DFT results

We ran DFT-r2SCAN on orthorhombic Ti3B (Cmcm) and found that its highest magnetic moment on any atom is 0.79 Bohr magnetons, its Js is 0.00 T, its absolute DOS spin polarization at EF is 0.00 % and its energy gain of the FM state over the most stable alternative spin configuration is -28 meV per magnetic atom.
When orthorhombic Ir2CaO5 (Cmc21) is calculated with DFT-r2SCAN (remark: the magnetic order is undecided), the highest magnetic moment on any atom is 0.29 Bohr magnetons, the Js is 0.00 T, the absolute DOS spin polarization at EF is 0.00 % and the energy gain of the FM state over the most stable alternative spin configuration is 0.0 meV per magnetic atom.
When tetragonal MoMnN (P4/nmm) is calculated with DFT-r2SCAN, the highest magnetic moment on any atom is 2.96 Bohr magnetons, the Js is 0.00 T, the absolute DOS spin polarization at EF is 0.00 % and the energy gain of the FM state over the most stable alternative spin configuration is -98 meV per magnetic atom.
We ran r2SCAN+U on monoclinic Ti3Al2O5 (C2/m) and found that its highest magnetic moment on any atom is 0.78 Bohr magnetons, its Js is 0.00 T, its absolute DOS spin polarization at EF is 0.00 % and its energy gain of the FM state over the most stable alternative spin configuration is -19 meV per magnetic atom.
We ran DFT-r2SCAN on Ba3Y2P4 (R-3) (remark: the magnetic order is undecided) and found that its highest magnetic moment on any atom is 0.03 Bohr magnetons, its Js is 0.01 T and its absolute DOS spin polarization at EF is 29 %.
When ZrTaV2Se6 (P1) is calculated with r2SCAN+rVV10, the highest magnetic moment on any atom is 2.21 Bohr magnetons, the Js is 0.00 T and the energy gain of the FM state over the most stable alternative spin configuration is -41 meV per magnetic atom.
When triclinic Fe3O3(OH)3·H2O (P1) is calculated with r2SCAN+U+rVV10, the highest magnetic moment on any atom is 3.93 Bohr magnetons, the Js is 0.00 T and the energy gain of the FM state over the most stable alternative spin configuration is -166 meV per magnetic atom.
When monoclinic PtTi3P2 (Pm) is calculated with r2SCAN+rVV10 (remark: the magnetic order is undecided), the highest magnetic moment on any atom is 0.44 Bohr magnetons, the Js is 0.00 T, the absolute DOS spin polarization at EF is 1 % and the energy gain of the FM state over the most stable alternative spin configuration is -3 meV per magnetic atom.
We ran r2SCAN+rVV10 on triclinic RuCr2S5 (P-1) and found that its highest magnetic moment on any atom is 2.63 Bohr magnetons, its Js is 0.00 T and its energy gain of the FM state over the most stable alternative spin configuration is -95 meV per magnetic atom.
We ran DFT-HSE06 on trigonal TcFe2O5 (P-3c1) and found that its highest magnetic moment on any atom is 3.93 Bohr magnetons, its Js is 0.00 T and its energy gain of the FM state over the most stable alternative spin configuration is -219 meV per magnetic atom.
We ran DFT-r2SCAN on orthorhombic HgTiNa (Pmm2) and found that its highest magnetic moment on any atom is 0.78 Bohr magnetons, its Js is 0.02 T and its absolute DOS spin polarization at EF is 4 %.
We ran DFT-r2SCAN on monoclinic Ga5Ca4As (Cm) and found that its highest magnetic moment on any atom is 0.03 Bohr magnetons, its Js is 0.02 T and its absolute DOS spin polarization at EF is 38 %.
We ran DFT-r2SCAN on cubic Al5Mn8Li3 (Pm-3m) and found that its highest magnetic moment on any atom is 3.66 Bohr magnetons, its Js is 0.00 T, its absolute DOS spin polarization at EF is 0.00 % and its energy gain of the FM state over the most stable alternative spin configuration is -9 meV per magnetic atom.
When rhombohedral Co3NiS4 (R-3m) is calculated with r2SCAN+rVV10, the highest magnetic moment on any atom is 1.66 Bohr magnetons, the Js is 0.00 T and the absolute DOS spin polarization at EF is 0.00 %.
We ran r2SCAN+rVV10 on orthorhombic VTe2 (Pnnm) and found that its highest magnetic moment on any atom is 2.40 Bohr magnetons, its Js is 0.00 T and its energy gain of the FM state over the most stable alternative spin configuration is -19 meV per magnetic atom.
We ran DFT-r2SCAN on Ti4CrMnInAl (P4/mmm) and found that its highest magnetic moment on any atom is 0.87 Bohr magnetons, its Js is 0.02 T and its absolute DOS spin polarization at EF is 6 %.
We ran DFT-r2SCAN on orthorhombic CrMo3C3 (Amm2) and found that its highest magnetic moment on any atom is 2.12 Bohr magnetons, its Js is 0.01 T and its absolute DOS spin polarization at EF is 6 %.
When BiRuO5 (P-1) is calculated with r2SCAN+rVV10, the highest magnetic moment on any atom is 1.31 Bohr magnetons, the Js is 0.06 T, the absolute DOS spin polarization at EF is 71 % and the energy gain of the FM state over the most stable alternative spin configuration is -127 meV per magnetic atom.
We ran DFT-r2SCAN on cubic NiCo2 (Fd-3m) and found that its highest magnetic moment on any atom is 2.00 Bohr magnetons, its Js is 1.53 T, its absolute DOS spin polarization at EF is 68 % and its energy gain of the FM state over the most stable alternative spin configuration is 127 meV per magnetic atom.
We ran r2SCAN+rVV10 on orthorhombic Al2CoSe4 (Pna21) and found that its highest magnetic moment on any atom is 2.38 Bohr magnetons, its Js is 0.00 T and its energy gain of the FM state over the most stable alternative spin configuration is -6 meV per magnetic atom.
When rhombohedral Cu2Ge2O5 (R-3m) is calculated with DFT-r2SCAN (remark: the magnetic order is undecided), the highest magnetic moment on any atom is 0.19 Bohr magnetons, the Js is 0.05 T, the absolute DOS spin polarization at EF is 78 % and the energy gain of the FM state over the most stable alternative spin configuration is 0.0 meV per magnetic atom.
When orthorhombic FeScSi (Pnma) is calculated with DFT-r2SCAN, the highest magnetic moment on any atom is 2.43 Bohr magnetons, the Js is 0.00 T, the absolute DOS spin polarization at EF is 0.00 % and the energy gain of the FM state over the most stable alternative spin configuration is -38 meV per magnetic atom.
When trigonal WNi2O6 (P3) is calculated with r2SCAN+U, the highest magnetic moment on any atom is 1.71 Bohr magnetons, the Js is 0.00 T and the energy gain of the FM state over the most stable alternative spin configuration is -10 meV per magnetic atom.
We ran DFT-r2SCAN on YMgFe2 (R3m) and found that its highest magnetic moment on any atom is 2.79 Bohr magnetons, its Js is 0.00 T, its absolute DOS spin polarization at EF is 0.00 % and its energy gain of the FM state over the most stable alternative spin configuration is -19 meV per magnetic atom.
We ran r2SCAN+U on monoclinic Mn20Li7O40 (Cm) (remark: the magnetic order is undecided) and found that its highest magnetic moment on any atom is 3.42 Bohr magnetons, its Js is 1.11 T and its energy gain of the FM state over the most stable alternative spin configuration is 0.0 meV per magnetic atom.
When monoclinic MoRuAu2O6 (P21/m) is calculated with r2SCAN+U, the highest magnetic moment on any atom is 1.14 Bohr magnetons, the Js is 0.00 T and the energy gain of the FM state over the most stable alternative spin configuration is -42 meV per magnetic atom.
We ran DFT-r2SCAN on rhombohedral FeYO3 (R3c) and found that its highest magnetic moment on any atom is 3.76 Bohr magnetons, its Js is 0.00 T and its energy gain of the FM state over the most stable alternative spin configuration is -279 meV per magnetic atom. Measurements on FeYO3 (orthoferrite (perovskite), Pnma) find a saturation magnetisation of 0.0106 T (298 K, weak net moment of canted antiferromagnet).
When triclinic Hf6O14 (P-1) is calculated with r2SCAN+rVV10, the highest magnetic moment on any atom is 0.59 Bohr magnetons, the Js is 0.00 T and the energy gain of the FM state over the most stable alternative spin configuration is -6 meV per magnetic atom.
We ran DFT-HSE06 on monoclinic Al12Ni7Na10O36 (C2/m) (remark: the magnetic order is undecided) and found that its highest magnetic moment on any atom is 1.73 Bohr magnetons and its Js is 0.04 T.
When Ti2NbAl2 (Immm) is calculated with DFT-r2SCAN (remark: the magnetic order is undecided), the highest magnetic moment on any atom is 0.21 Bohr magnetons, the Js is 0.00 T, the absolute DOS spin polarization at EF is 0.00 % and the energy gain of the FM state over the most stable alternative spin configuration is 0.0 meV per magnetic atom.
We ran r2SCAN+U on LuV2O6 (P-1) and found that its highest magnetic moment on any atom is 0.70 Bohr magnetons and its Js is 0.00 T.
When tetragonal CuMn2SbN (P4/mmm) is calculated with DFT-r2SCAN, the highest magnetic moment on any atom is 3.51 Bohr magnetons, the Js is 0.00 T, the absolute DOS spin polarization at EF is 0.00 % and the energy gain of the FM state over the most stable alternative spin configuration is -239 meV per magnetic atom.